Computed values

[HSE] diamond (C), Fe_C, charge -1, spin 1/2, about C3v symmetry, nucleus: C with 4 C at 1.49 to 1.55 Å, 2.64 Å from the atom with the most spin, mean of 3 alike: ¹³C Fermi contact term a = 16.9 MHz, b(¹³C) (where A∥ = a + 2b) = 1.88 MHz, integrated spin magnetization in the atom's Voronoi volume = 0.019 electrons, spin-up minus spin-down s occupation in the atom's PAW sphere = 0.002 electrons, atomic p spin population ρ_p (PAW sphere) = 0.007 electrons
[optB88-vdW//rev-vdW-DF2] surface dissociation step C2H5* + * → CH3CH* + H* on Hf/N-terminated HfN(100) (remark: not checked against measurements): reaction energy with each species adsorbed separately = 0.74 eV
[PW6B95-D3(BJ)//ωB97X-D3(BJ)] gas-phase reaction between Al(C2H5)3 and atomic Br yielding Al(CH3CH)(C2H5)2 and HBr by abstraction: heat of reaction ΔH at 298 K = 19.8 kJ mol⁻¹
[PBEsol ΔSCF on r2SCAN+rVV10 geometries] fluorinated anatase TiO2(101), with 5.2 terminal F and 5.2 bridging F per nm², O atom (bonded to H and C; donating an H bond to F) of intact adsorbed acetic acid, coverage 0.86 × 10¹⁴ cm⁻² (remark: its lab check passed, but had no case like this): O 1s binding energy (referenced to the vacuum level of the adsorbate-free surface, calibrated to one measured line) = 540.46 eV, O 1s core-level shift with respect to the substrate line = 3.21 eV
[r²SCAN] amorphous In-Ga-O with In:Ga = 3:1, O atom (bonded to 4 In; 2.75 Å from the defect) at interstitial H (charge -1; as H on metal; nearest metals In at 1.8 Å, In at 1.9 Å, In at 2.9 Å, In at 3.2 Å and In at 3.3 Å) (remark: not checked against measurements; a learned potential made the glass; usually not the lowest form at this charge; without the cell's charged background, about 0.2 eV higher per unit of positive charge; with the core hole its sign may differ): O 1s XPS binding energy shift (initial-state approximation) referenced to the mean of all O sites in the defect-free film = 0.07 eV, O 1s BE shift (initial state only, same atom, defective minus pristine) = -0.29 eV
[r2SCAN+rVV10] wurtzite GaN containing 8.33 at.% indium relative to total cations, (0001) film, ε_xx = ε_yy = -3%, single SQS cell (Ga44In4N48): half the trace of the in-plane stress tensor (tensile positive) = -14.4 GPa
[rev-vdW-DF2] Ru(C2H5)Cp(CO)2 adsorbed on Ru(10-15) precovered with 8.9 O per nm², 1.69 nm² cell (remark: the layer rearranges into a higher form than its reference, and a lower one may exist; the layer has a lower arrangement that the search missed; the search may have missed a lower arrangement of the layer): adsorbate net charge from Bader charge analysis = 0.08 e, change in work function due to adsorption = -0.56 eV, top harmonic vibrational frequency of the adsorbed species = 3161 1/cm
[DD-PBE0 on r2SCAN geometries] added Zn atom in borophosphosilicate glass, 3 B + 2 P per 14 Si, energetically preferred site of each cell, arithmetic mean over cells (remark: not checked against measurements; the glass is a bond-switching model): (+/2+) thermodynamic transition level above the valence band edge = 5.30 eV, (0/+) thermodynamic transition level above the valence band edge = 5.45 eV
[r2SCAN+rVV10] monolayer of ZrSe2 atop a polar In2S3 monolayer isostructural with α-In2Se3, ZrSe2 (1×1) on the four-coordinate face of the polar monolayer (1×1), the latter strained to match and polarized toward the interface (remark: not checked against measurements): ΔV (vacuum above minus vacuum below) = 1.649 V
[HSE] Si dangling bond with three N back-bonds plus an added S atom near the interface between SiO2 and Si3N4, 6.8 Å deep in a-Si3N4, measured from interface 1 (remark: one site in one model; the passivant also bonds to other atoms): total spin moment in charge state -2 = 1 Bohr magnetons, distance from the S atom to its nearest bonded neighbor, Si, in the -2 charge state = 2.234 Å, atomic charge of S in the intrinsic atomic orbital basis, charge state -2 = -0.23 e, largest local magnetic moment by Hirshfeld analysis, on N, charge state -2 = 0.37 Bohr magnetons
[r²SCAN] CW2 [P-31m, #162], Pt interstitial migration: QTAIM charge of Pt in the ground-state configuration = -0.56 e, magnetic moment of Pt in the lowest-energy state = 0 Bohr magnetons, ground-state relaxation volume = 15.8 Å3, shortest Pt-C distance in the lowest-energy state = 2.16 Å, shortest Pt-W distance in the lowest-energy state = 2.53 Å
[ωB97M-V//ωB97X-D3(BJ)] the gas-phase dissociative electron attachment e⁻ + Ti(OMe)4(OMe2) → Ti(OMe)4⁻ + Me2O (remark: not checked against measurements): thermochemical onset at 0 K = -0.12 eV
[r2SCAN+rVV10 on r2SCAN geometries] CSi [P63mc, #186], cleavage along the (01-12) plane, 4H polytype, a corrugated cut whose sides interlock by 0.10 Å, with C outermost on one side and Si on the other (remark: not checked against measurements; may depend on the slab's thickness): unrelaxed cleavage energy (total for both faces) = 9.39 J/m2
[r2SCAN+rVV10] β-Si3N4(0001) with 6.0 NH2 and 6.0 NH per nm², band of the Si-N stretch of NH2 bonded to Si (3 modes per cell) at the reacting site before the step N-H* + Si(nPr)Cl3 → N-Si(nPr)Cl2* + HCl, 1.5 nm² cell (remark: such values missed their lab check in r2SCAN+rVV10): ω_harm (intensity-weighted mean) = 832 1/cm, harmonic wavenumber with deuterium substituted for hydrogen = 789 1/cm
[harmonic transition-state theory on RPBE//rev-vdW-DF2] reaction AlH3(N(CH3)3)* → AlH3* + N(CH3)3* on Al/Ir-terminated IrAl(110) precovered with 9.8 F per nm², supercell area of 1.02 nm² (remark: the surface itself rearranges; a bond is so stretched that an adsorbate may be little more than its pieces; the layer rearranges into a lower form than its reference; it may split as it lands; the layer has a lower arrangement that the search missed; counts from the reactant's rearranged layer; the search may have missed a lower arrangement of the layer; may include a further rebuilding of the surface; no saddle was found on the path; may be too fast, as any rise to the separated fragments isn't counted): decadic logarithm of the forward rate coefficient in s⁻¹ at 200 °C = 11.1, decadic logarithm of the forward rate coefficient in s⁻¹ at 300 °C = 12.0, decadic logarithm of the forward rate coefficient in s⁻¹ at 400 °C = 12.6
[optB88-vdW//rev-vdW-DF2] reaction Si2H6* → 2 SiH3* on Rh(111) precovered with 1.3 hfac per nm², 1.57 nm² cell, hfac: hexafluoroacetylacetonate (remark: the same calculation in rev-vdW-DF2 missed its lab check on clean surfaces' barriers; it may split as it lands; the path may rise further; only an estimate, as no saddle converged; further bonds break past the saddle): activation energy from the adsorbed reactant = 0.06 eV